Calculated properties

Crystal	Space group	Method	Result
rhombohedral AgIn(SeO4)2	R-3	r2SCAN shifted to the HSE06 gap	refractive index at 589 nm (across c) 1.85; refractive index at 589 nm (along c) 1.87
orthorhombic rubidium silver aluminum antimonide (Rb2AgAlSb2)	Ibam	r2SCAN+rVV10 shifted to the HSE06 gap	refractive index at 589 nm (along a) 3.94; refractive index at 589 nm (along b) 3.35; refractive index at 589 nm (along c) 3.68
trigonal Ce6CdSi2S14	P3	r2SCAN shifted to the HSE06 gap	refractive index at 589 nm (across c) 2.44; refractive index at 589 nm (along c) 2.47
monoclinic BaScBS4	P2_1/m	r2SCAN shifted to the HSE06 gap	refractive index at 589 nm (at 44° from c) 2.50; refractive index at 589 nm (along b) 2.56; refractive index at 589 nm (at 26° from a) 2.61
tetragonal potassium vanadium chloride (K4VCl6)	P4/mnc	r2SCAN+U+rVV10 shifted to the HSE06 gap	refractive index at 589 nm (across c) 1.65; refractive index at 589 nm (along c) 1.66
rhombohedral magnesium manganese oxide (MgMnO2)	R-3m	r2SCAN+U shifted to the HSE06 gap	refractive index at 589 nm (across c) 1.91; refractive index at 589 nm (along c) 1.93
tetragonal K3Ta(O2)4 (potassium tetraperoxotantalate)	I-42m	r2SCAN shifted to the HSE06 gap	refractive index at 589 nm (across c) 1.65; refractive index at 589 nm (along c) 1.76
tetragonal lithium actinium uranium fluoride (Li2AcUF8)	I-4	r2SCAN+U shifted to the HSE06 gap	refractive index at 589 nm (across c) 1.56; refractive index at 589 nm (along c) 1.59
KAl(CO3)2	R-3	r2SCAN shifted to the HSE06 gap	refractive index at 589 nm (across c) 1.65; refractive index at 589 nm (along c) 1.48
monoclinic Na3Nd(BO3)2	P2_1/c	r2SCAN shifted to the HSE06 gap	refractive index at 589 nm (at 61° from c) 1.64; refractive index at 589 nm (along b) 1.66; refractive index at 589 nm (at 28° from a) 1.67
monoclinic CsGaHP3O10	P2/c	r2SCAN shifted to the HSE06 gap	refractive index at 589 nm (at 46° from c) 1.55; refractive index at 589 nm (along b) 1.56; refractive index at 589 nm (at 19° from a) 1.58
triclinic cesium cadmium manganese bromide (CsCd2MnBr8)	P-1	r2SCAN+U+rVV10 shifted to the HSE06 gap	refractive index at 589 nm (at 43° from c) 1.17; refractive index at 589 nm (at 20° from b) 1.87; refractive index at 589 nm (at 32° from a) 1.98
monoclinic InSb3Se6	P2_1/m	r2SCAN+rVV10 shifted to the HSE06 gap	refractive index at 589 nm (at 42° from c) 3.86; refractive index at 589 nm (at 41° from a) 4.34; refractive index at 589 nm (along b) 4.67
monoclinic potassium calcium molybdenum oxide (K3Ca2MoO6)	C2/m	r2SCAN+U shifted to the HSE06 gap	refractive index at 589 nm (along b) 1.97; refractive index at 589 nm (nearly perpendicular to the ab plane) 1.97; refractive index at 589 nm (at 8° from a) 2.18
Sc2In4O9	P-3c1	r2SCAN shifted to the HSE06 gap	refractive index at 589 nm (across c) 2.06; refractive index at 589 nm (along c) 2.00
monoclinic sodium terbium yttrium selenide (Na2TbYSe4)	P2/m	r2SCAN+rVV10 shifted to the HSE06 gap	refractive index at 589 nm (perpendicular to the ab plane) 2.41; refractive index at 589 nm (along a) 2.58; refractive index at 589 nm (along b) 2.58
C14H10N2O5Zn	P2/c	r2SCAN+rVV10 shifted to the HSE06 gap	refractive index at 589 nm (along c) 1.59; refractive index at 589 nm (along b) 1.98; refractive index at 589 nm (perpendicular to the bc plane) 2.32
monoclinic rubidium sodium barium fluoride (Rb2Na2BaF7)	C2/m	r2SCAN shifted to the HSE06 gap	refractive index at 589 nm (at 19° from c) 2.49; refractive index at 589 nm (along b) 0.88; refractive index at 589 nm (at 26° from a) 1.51
orthorhombic rubidium zinc titanium sulfide (Rb2ZnTiS4)	Fddd	r2SCAN+rVV10 shifted to the HSE06 gap	refractive index at 589 nm (along a) 2.25; refractive index at 589 nm (along b) 2.13; refractive index at 589 nm (along c) 2.09
triclinic C4H6Ag2F6O7S2	P-1	r2SCAN+rVV10 shifted to the HSE06 gap	refractive index at 589 nm (nearly perpendicular to the ab plane) 1.58; refractive index at 589 nm (at 42° from b) 1.61; refractive index at 589 nm (at 35° from a) 1.62
Sr2SeO5	I4mm	r2SCAN shifted to the HSE06 gap	refractive index at 589 nm (across c) 1.83; refractive index at 589 nm (along c) 1.75
triclinic C20H40Cl2CoN8O6	P-1	r2SCAN+rVV10 shifted to the HSE06 gap	refractive index at 589 nm (at 29° from a) 1.54; refractive index at 589 nm (at 15° from c) 1.57; refractive index at 589 nm (at 27° from b) 1.62
monoclinic thallium dysprosium bismuth sulfide (Tl2DyBiS4)	P2/m	r2SCAN+rVV10 shifted to the HSE06 gap	refractive index at 589 nm (at 14° from a) 3.48; refractive index at 589 nm (along b) 3.58; refractive index at 589 nm (at 31° from c) 3.71
strontium sulfoapatite (Sr10(PO4)6S)	-	r2SCAN shifted to the HSE06 gap	refractive index at 589 nm (across c) 1.71; refractive index at 589 nm (along c) 1.72
Cs2PbF4	I4/mmm	r2SCAN shifted to the HSE06 gap	refractive index at 589 nm (across c) 1.65; refractive index at 589 nm (along c) 1.64
Ga2Te2Se	Cc	r2SCAN+rVV10 shifted to the HSE06 gap	refractive index at 589 nm (at 30° from c) 3.27; refractive index at 589 nm (along b) 3.37; refractive index at 589 nm (at 59° from a) 3.71
monoclinic sodium uranium vanadium oxide (Na2UV2O6)	C2/m	r2SCAN+U shifted to the HSE06 gap	refractive index at 589 nm (along b) 0.76; refractive index at 589 nm (perpendicular to the ab plane) 1.89; refractive index at 589 nm (along a) 2.21
rhombohedral indium tin bromide (In2SnBr6)	R3	r2SCAN+rVV10 shifted to the HSE06 gap	refractive index at 589 nm (across c) 2.27; refractive index at 589 nm (along c) 2.26
Ca3Al3TaSi2O14	P321	r2SCAN shifted to the HSE06 gap	refractive index at 589 nm (across c) 1.74; refractive index at 589 nm (along c) 1.77
NaAsTeO6	P-31c	r2SCAN shifted to the HSE06 gap	refractive index at 589 nm (across c) 1.85; refractive index at 589 nm (along c) 1.74
monoclinic CsBiSiS4	P2_1/c	r2SCAN+rVV10 shifted to the HSE06 gap	refractive index at 589 nm (nearly perpendicular to the bc plane) 2.48; refractive index at 589 nm (along b) 2.56; refractive index at 589 nm (at 9° from c) 2.65
orthorhombic Sr2Pb2CuFeO6	Pnc2	r2SCAN+U shifted to the HSE06 gap	refractive index at 589 nm (along a) 2.66; refractive index at 589 nm (along b) 2.50; refractive index at 589 nm (along c) 2.53